| formula | symmetry | case | functional | remark | result |
|---|---|---|---|---|---|
| NbBe3 | R-3m | Hf dopant on a Nb site (HfNb) (16-fold site), sublattice concentration 1/12 | LAK | doubtful: the average over energy may be far from the value at the Fermi level itself, and can even change the other way | DOS near E_F (about ±0.4 eV) 0.270 states/eV per atom |
| WTaN | P3m1 | (11-20)-oriented surface, 7.6 Å thin film | vdW-DF | - | work function Φ 3.64 eV |
| In5AlSb6 | P31m | - | PBEsol | - | formation energy -0.07 eV per atom |
| ordered Zr0.5Ti0.5O2 | P2/c | - | PBEsol | - | average volume per atom 10.5 Å³ per atom |
| Pd3Ca2Si | R-3m | neutral Ca-on-Pd antisite (CaPd), cell size N_atoms = 24 | HISS | - | DOS near E_F (about ±0.4 eV) 0.292 states/eV per atom |
| TiHfSi | P4/nmm | (101)-oriented surface, 9.9 Å thin film | rev-vdW-DF2 | - | work function Φ 3.44 eV |
| Sc6Au5Ga | Cmmm | (010) surface, 14.3 Å film | HSE06 | doubtful | DOS near E_F (about ±0.2 eV) 0.399 states/eV per atom |
| MnMg2I6 | P-31m | - | HSE06 | doubtful | hole effective mass (harmonic mean over directions) 1.164 m_e |
| CrTaTi2N3 | C2/m | - | SCAN+rVV10 | - | magnetic moment per atom 0.14 μB per atom |
| Cd8SSe2Te5 | Pmm2 | neutral Cd vacancy (next to 2 Se and 2 Te), 32-atom cell | r²SCAN | doubtful: the moment doesn't fit the electron count, so bands are partly filled on this k-mesh | calculated largest energy gap near the Fermi level 0.793 eV; calculated ε(lowest unoccupied) − ε(highest occupied) 0.000 eV |
| Ga3InPAs3 | P1 | Sn dopant on a Ga site (SnGa) (next to 3 As and 1 P), sublattice concentration 1/12 | r²SCAN | doubtful | substitutional energy 1.47 eV |
| Al3V2 | P4132 | (001)-oriented surface, 11.6 Å thin film | r²SCAN | - | work function Φ 4.24 eV |
| Ag2MgSiTe4 | I-42m | - | LDA | doubtful: it includes the strain energy of another functional's geometry | formation energy -0.19 eV per atom |
| In4Sr2Ba3 | P-3m1 | Na dopant on a Sr site (NaSr), sublattice concentration 1/8 | HSE06 | - | DOS near E_F (about ±0.4 eV) 0.640 states/eV per atom |
| Na2FrSbS4 | I-42m | (100)-oriented surface, 7.3 Å thin film | HSE06 | - | CBM depth below vacuum 3.01 eV |
| Zn4Pt2La | P42/mnm | (001)-oriented surface, 10.5 Å thin film | HSE06 | doubtful | DOS near E_F (about ±0.2 eV) 0.425 states/eV per atom |